## Langmuir–Hinshelwood step SiH4* + F* → SiH3* + HF* on the (0001) surface of Ru precovered with 11.8 F per nm², 1.02 nm² surface supercell
RPBE//rev-vdW-DF2 results
remark: the barrier may be too high, as the path starts above the reactants' lowest state; only an estimate, as no saddle converged
activation barrier from the separately adsorbed reactants: 1.72 eV

## aqueous HF2⁻ attack on the Sn-O bond joining Sn(CH3)(OH)2 and OSn(OH)2CH3 in a tin-oxo resist cluster model, with 3 extra explicit water molecules and 1 M etchant, route where the new group first attaches to the metal
r²SCAN-D4/SMD//B3LYP-D4 results
remark: this method missed its lab check; in ωB97M-V/SMD it lies below a neighboring minimum, so is no barrier from that side; includes the metal's uptake of water; the metal may hold too few waters; forms with a further bridge, which can be much lower, were left out
Gibbs energy of the first transition state relative to the separated reactants (Sn-F forms and H transfer, 25 °C): -16.8 kJ/mol

## an O vacancy with added H and OH near the interface of HfO2/SiO2 on Si(001), 0.1 Å into the amorphous SiO2 from interface 1, the upper (001) face of Si against SiO2
HSE06 results
remark: one site in one model; a lower structure may be missing; not checked against measurements
passivation reaction energy (negative if exothermic) exchanging atoms with H2 molecules and O2 molecules (Fermi level at mid-gap of Si): -3.28 eV
passivation reaction energy (negative if exothermic) from H2O (Fermi level at mid-gap of Si): -0.66 eV

## CoCp2 adsorbed on bare θ-TaN(0001), ending in Ta, not dissociated, surface concentration 1.12E14 cm-2
r²SCAN+rVV10 results
remark: this method missed its lab check; partly dissociated, with a bond stretched by over 18%; the surface is metastable, as it has a lower form
adsorption energy (negative if bound): -7.44 eV

## beta-gallium oxide, pair made of gallium-site lithium and oxygen-site chlorine, q = 0, S = 1/2, Ga site (4 O neighbors, d_avg = 1.84 Å) and O site (3 Ga neighbors, d_avg = 1.91 Å), point group ~C1
HSE06 results
net spin on all the Cl atoms: 0.01 electrons
net spin on all the Ga atoms: -0.02 electrons
net spin on all the Li atoms: -0.01 electrons
net spin on all the O atoms: 1.01 electrons

## silicon (310) (space group No. 227), stepped cleavage, slab 18.1 Å thick, in-plane lattice vectors of 10.18 and 10.18 Å at 115° to each other, silicon atom 0.70 Å deeper than the top atom of one face
r2SCAN results
Bader charge: -0.02 e
shortest Si-Si distance: 2.469 Å

## amorphous indium gallium oxide with an atomic In:Ga ratio of 2:1, H on metal at interstitial H (charge -1)
HSE06 on r²SCAN geometries results
remark: such values missed their lab check, which had only other elements; a learned potential made the glass; some sites aren't minima in HSE06; some sites include a lasting rearrangement of the glass; most sites probably have a lower form
size of the quadrupole coupling C_Q of ²H (mean over the 14 sites where it's bonded to 2 In): 0.056 MHz
size of the quadrupole coupling C_Q of ²H (mean over the 3 sites where it's bonded to 3 In): 0.044 MHz
size of the quadrupole coupling C_Q of ²H (mean over the 8 sites where it's bonded to 1 In and 1 Ga): 0.068 MHz

## fluorinated monoclinic HfO2(-111) surface at a F coverage of 18.3 nm⁻², ligand transfer F* + PCl3 → Cl* + PFCl2, which hands Cl to a top Hf atom (originally bonded to 5 F and 3 O), surface unit cell of 1.31 nm²
ωB97M-V//r²SCAN+rVV10 results
remark: not checked against measurements; the starting site has a lower form; the surface is metastable, as it has a lower form
adsorption energy before reaction (negative if bound): -0.58 eV
reaction energy (from the separated reactants to the adsorbed products, before desorption): -0.02 eV
reaction energy (from the separated reactants to the separated products, in the surface's lowest form found): 0.03 eV

## baddeleyite (zirconia), pair made of zirconium-site germanium and zirconium-site germanium, charge +1, spin 1/2, about Ci symmetry, nucleus: Ge with 5 O at 1.82 to 1.96 Å, part of the defect, 1.85 Å from the atom with the most spin, mean of 2 alike
DD-PBE0 on HSE06 geometries results
net spin on the atom (in its Voronoi cell): -0.009 electrons

## SiO2 on (110) silicon, O atom (bonded to 2 Si at 1.60 to 1.72 Å with an angle of 138°; 3.4 Å from the defect's centre; 0.1 Å into the amorphous SiO2 from the interface) at interstitial H (charge -1; 2.6 Å into the Si from the interface) in a stack
PBEsol ΔSCF on HSE06 geometries results
remark: atoms' shifts narrowly missed their lab check; one small model of the interface
core-level O 1s binding-energy shift (relative to the same atom without the defect): -1.05 eV
initial-state part of the O 1s shift (relative to the same atom without the defect): -0.90 eV
final-state (screening) part of the O 1s shift (relative to the same atom without the defect): -0.15 eV

## clean iridium (111) surface, ordered monolayer of the alcohol C12H26O (R-OH → RO* + ½ H2, R = dodecyl), areal density 5.24 nm⁻², 1-molecule supercell
rev-vdW-DF2 results
remark: this kind of calculation missed its lab check; such changes were mostly too negative
change in work function on coating: -1.25 eV

## nickel disilicide (space group No. 225), Ge on Si's site near Si on Ni's site
LAK + defect scattering theory results
remark: not checked against measurements; the real crystal may never be dilute in its defects
residual resistivity in the dilute limit: 17.2 μΩ cm per at.%